DFT results

Within r²SCAN+U and HSE06, Ag2MnTeO6 (R3, no. 146) is found to have a wavenumber of the most intense infrared band of 463 cm-1, an integrated intensity of the strongest infrared absorption band of 2297 km/mol, an IR intensity summed over all modes of 6380 km/mol and a wavenumber of the highest-lying longitudinal polar phonon of 681 cm-1. CsC2AsH6Se2 (C2/c, no. 15) was studied in r2SCAN, where its wavenumber of the most intense infrared band equals 324 cm-1, its integrated intensity of the strongest infrared absorption band equals 172 km/mol, its IR intensity summed over all modes equals 622 km/mol and its wavenumber of the highest-lying longitudinal polar phonon equals 3131 cm-1. Sr2BiGaS5 (Cmc21) was studied in r²SCAN+rVV10 and r²SCAN, where its wavenumber of the most intense infrared band equals 125 cm-1, its integrated intensity of the strongest infrared absorption band equals 699 km/mol, its IR intensity summed over all modes equals 3936 km/mol and its wavenumber of the highest-lying longitudinal polar phonon equals 393 cm-1. AgCoRhF6 (P312, no. 149) was studied in r²SCAN+U and HSE06, where its wavenumber of the most intense infrared band equals 482 cm-1, its integrated intensity of the strongest infrared absorption band equals 743 km/mol, its IR intensity summed over all modes equals 1805 km/mol and its wavenumber of the highest-lying longitudinal polar phonon equals 557 cm-1. Within r²SCAN+rVV10 and r²SCAN, Ba3As4 (Fdd2, no. 43) is found to have a wavenumber of the most intense infrared band of 112 cm-1, an integrated intensity of the strongest infrared absorption band of 215 km/mol, an IR intensity summed over all modes of 1166 km/mol and a wavenumber of the highest-lying longitudinal polar phonon of 235 cm-1. Within r2SCAN, La2(CN2)3 (C2/m, no. 12) is found to have a wavenumber of the most intense infrared band of 2063 cm-1, an integrated intensity of the strongest infrared absorption band of 13078 km/mol, an IR intensity summed over all modes of 17071 km/mol and a wavenumber of the highest-lying longitudinal polar phonon of 2223 cm-1. Within r2SCAN, TiV2O7 (Pa-3, no. 205) is found to have a wavenumber of the most intense infrared band of 769 cm-1, an integrated intensity of the strongest infrared absorption band of 11011 km/mol, an IR intensity summed over all modes of 27873 km/mol and a wavenumber of the highest-lying longitudinal polar phonon of 1029 cm-1. CuCo4AlSe8 (F-43m, no. 216) was studied in r2SCAN, where its wavenumber of the most intense infrared band equals 354 cm-1, its integrated intensity of the strongest infrared absorption band equals 769 km/mol, its IR intensity summed over all modes equals 847 km/mol and its wavenumber of the highest-lying longitudinal polar phonon equals 358 cm-1. NaGaGe2O6 pyroxene was studied in r2SCAN, where its wavenumber of the most intense infrared band equals 705 cm-1, its integrated intensity of the strongest infrared absorption band equals 1003 km/mol, its IR intensity summed over all modes equals 5962 km/mol and its wavenumber of the highest-lying longitudinal polar phonon equals 951 cm-1. Within r2SCAN, La2Si3O9 (P63/m) is found to have a wavenumber of the most intense infrared band of 936 cm-1, an integrated intensity of the strongest infrared absorption band of 3269 km/mol, an IR intensity summed over all modes of 11584 km/mol and a wavenumber of the highest-lying longitudinal polar phonon of 1088 cm-1. SnP2O7 (P-1) was studied in r2SCAN, where its wavenumber of the most intense infrared band equals 984 cm-1, its integrated intensity of the strongest infrared absorption band equals 1931 km/mol, its IR intensity summed over all modes equals 8225 km/mol and its wavenumber of the highest-lying longitudinal polar phonon equals 1284 cm-1. Within r²SCAN+rVV10 and r²SCAN, Sb2S3 (R-3m) is found to have a wavenumber of the most intense infrared band of 77 cm-1, an integrated intensity of the strongest infrared absorption band of 5658 km/mol, an IR intensity summed over all modes of 6003 km/mol and a wavenumber of the highest-lying longitudinal polar phonon of 275 cm-1. Within r2SCAN, HfFeIrAl (F-43m) is found to have a wavenumber of the most intense infrared band of 297 cm-1, an integrated intensity of the strongest infrared absorption band of 1191 km/mol, an IR intensity summed over all modes of 2363 km/mol and a wavenumber of the highest-lying longitudinal polar phonon of 321 cm-1. NdS2 (P21/c) was studied in r2SCAN, where its wavenumber of the most intense infrared band equals 208 cm-1, its integrated intensity of the strongest infrared absorption band equals 348 km/mol, its IR intensity summed over all modes equals 1275 km/mol and its wavenumber of the highest-lying longitudinal polar phonon equals 306 cm-1. Within r2SCAN, Cs2CaF4 (I4/mmm, no. 139) is found to have a wavenumber of the most intense infrared band of 392 cm-1, an integrated intensity of the strongest infrared absorption band of 437 km/mol, an IR intensity summed over all modes of 1457 km/mol and a wavenumber of the highest-lying longitudinal polar phonon of 443 cm-1. YBi2O4I (P4/mmm, no. 123) was studied in r2SCAN, where its wavenumber of the most intense infrared band equals 266 cm-1, its integrated intensity of the strongest infrared absorption band equals 4821 km/mol, its IR intensity summed over all modes equals 7799 km/mol and its wavenumber of the highest-lying longitudinal polar phonon equals 527 cm-1. Within r2SCAN, Lu2WO6 (P2/c) is found to have a wavenumber of the most intense infrared band of 394 cm-1, an integrated intensity of the strongest infrared absorption band of 1433 km/mol, an IR intensity summed over all modes of 9220 km/mol and a wavenumber of the highest-lying longitudinal polar phonon of 862 cm-1. AgGaTeS (I212121, no. 24) was studied in r²SCAN+rVV10 and r²SCAN, where its wavenumber of the most intense infrared band equals 325 cm-1, its integrated intensity of the strongest infrared absorption band equals 237 km/mol, its IR intensity summed over all modes equals 940 km/mol and its wavenumber of the highest-lying longitudinal polar phonon equals 350 cm-1. alpha-Hg3S2Cl2 (I213) was studied in r²SCAN+rVV10 and r²SCAN, where its wavenumber of the most intense infrared band equals 122 cm-1, its integrated intensity of the strongest infrared absorption band equals 421 km/mol, its IR intensity summed over all modes equals 1085 km/mol and its wavenumber of the highest-lying longitudinal polar phonon equals 321 cm-1. Within PBEsol+U, Ca3CuRhO6 (C2/c, no. 15) is found to have a wavenumber of the most intense infrared band of 527 cm-1, an integrated intensity of the strongest infrared absorption band of 1603 km/mol, an IR intensity summed over all modes of 8192 km/mol and a wavenumber of the highest-lying longitudinal polar phonon of 639 cm-1. Within r2SCAN, RbY(TeO3)2 (Pnma, no. 62) is found to have a wavenumber of the most intense infrared band of 690 cm-1, an integrated intensity of the strongest infrared absorption band of 1832 km/mol, an IR intensity summed over all modes of 5853 km/mol and a wavenumber of the highest-lying longitudinal polar phonon of 822 cm-1. ScVO4 (Cmcm, no. 63) was studied in r2SCAN, where its wavenumber of the most intense infrared band equals 673 cm-1, its integrated intensity of the strongest infrared absorption band equals 1711 km/mol, its IR intensity summed over all modes equals 7207 km/mol and its wavenumber of the highest-lying longitudinal polar phonon equals 1016 cm-1. AgZnIrF6 (P-31c, no. 163) was studied in r2SCAN, where its wavenumber of the most intense infrared band equals 465 cm-1, its integrated intensity of the strongest infrared absorption band equals 631 km/mol, its IR intensity summed over all modes equals 1652 km/mol and its wavenumber of the highest-lying longitudinal polar phonon equals 527 cm-1. BeCdGe2As4 (I-4, no. 82) was studied in r2SCAN, where its wavenumber of the most intense infrared band equals 440 cm-1, its integrated intensity of the strongest infrared absorption band equals 716 km/mol, its IR intensity summed over all modes equals 1531 km/mol and its wavenumber of the highest-lying longitudinal polar phonon equals 473 cm-1.